Cs2TiP2 in Ibam | DD-RSH-CAM | computed largest gap near EF 1.337 eV | computed energy separation between the highest filled and lowest empty states 1.337 eV
TaPt2Se5Te in Cm | r2SCAN+D3(BJ) | E_form -0.5 eV/atom
LuSc3Ge4 in Cm | PET-OMat-S (machine-learned potential) | isotropic shear modulus μ (Hill approximation) 57.56 GPa | E_VRH 141.7 GPa | Γ-point frequency of the computational cell's topmost phonon branch 248.0 1/cm | ΔH_mix relative to ScGe (Cmcm) and LuGe (Cmcm) 9.203 meV/atom | ν (Hill average) 0.231 | longitudinal sound velocity vl (polycrystalline) 5.129 km s⁻¹
Ti2IrGe2(1 0 0) in P4/mnc, film thickness 9.6 Å | HSE03 | computed E_gap 0.0 eV
indium disilicate in C2/m, substitutional vanadium impurity at the In site, substitution level 1/6 | r2SCAN+rVV10 | cell spin magnetic moment 2 μB | maximum atom-resolved spin moment 1.667 μB
NaAlSe2(0 1 0) in C2/c, film thickness 13.2 Å | PBEsol+D3(BJ) | conduction band minimum below the vacuum level 3.2 eV
Cd3SSeTe in Cc | EV93 | computed Eg^dir 1.280 eV
Pb5SSe2Te2 in C2/m, (010) surface, 6.6 Å film | WC (remark: doubtful: it includes the strain energy of another functional's geometry) | E_surf 0.6 J m⁻²
InGa2BP4 in Pm | GFN1-xTB (tight binding) | bulk elastic modulus 81 GPa
Cd2SnO4 in Pbam, Ru substituting for Cd, 1 in 8 | r²SCAN (remark: doubtful) | cell spin magnetic moment 0.500 μB | maximum atom-resolved spin moment 0.352 μB
Zn4O3S(1 0 0) in I-42m, film thickness 9.6 Å | PBEsol | E_surf 1.6 J m⁻²
Sc2In3AlN6 in P2/m, substitutional P impurity at the N site (next to 2 Al, 3 In and 1 Sc), substitution level 1/12 | HSE06 | computed largest gap near EF 1.025 eV | computed energy separation between the highest filled and lowest empty states 1.025 eV
Ni3CdO7 in R-3 | HSE06 | mean atomic volume 11 Å³ per atom
Ir2RhAl8 in Immm | r²SCAN | mean atomic volume 15 Å³ per atom
indium bismuthide in P4/nmm | r²SCAN | D(E) averaged from about 0.2 eV below to about 0.2 eV above EF 0.258 states/eV per atom | avg. Fermi velocity vF 7.041 10⁵ m/s
ScCoTiSi2 in C2/m | PBEsol | Debye temperature from elastic constants 605.6 K
Ba2SrIn3Sn3H3 in R3 | PET-OMAD-S (machine-learned potential) | E_form -0.5 eV/atom
Sr2MgAu4Ge3 in P-4m2, neutral O at an interstitial site, 30-atom supercell | r²SCAN | maximum host-atom displacement 0.189 Å
Sc3TiIr4(1 1 0) in P4/mmm, film thickness 6.6 Å | r²SCAN (remark: doubtful) | D(E) averaged from about 0.2 eV below to about 0.2 eV above EF 0.613 states/eV per atom
AlB2P2As(1 0 0) in I-4m2, film thickness 5.2 Å | r²SCAN (remark: doubtful: the cell's symmetry or starting geometry may have kept it from a lower structure) | computed E_gap 0.0 eV
hafnium dioxide in Pca21, substitutional Ca impurity at the Hf site, substitution level 1/8 | r2SCAN+rVV10 | computed largest gap near EF 4.198 eV | computed energy separation between the highest filled and lowest empty states 0.249 eV [measured: undoped HfO2 (phase not stated): band gap 5.68 eV (approximate value)]
Ba2Au6ZnGa in R-3m, Al substituting for Ga, 1 in 4 | HSE06 | D(E) averaged from about 0.4 eV below to about 0.4 eV above EF 0.371 states/eV per atom
SnGe3Si in Cm, neutral Ge-on-Si antisite (site 2 of 2), 30-atom simulation cell, with respect to the elemental phases | vdW-DF-cx (remark: doubtful: it includes the strain energy of another functional's geometry) | formation energy E_f -0.1 eV
SrNi2As2O8 in R-3 | GW (G₀W₀@r2SCAN) | computed largest gap near EF 4.394 eV | computed energy separation between the highest filled and lowest empty states 4.394 eV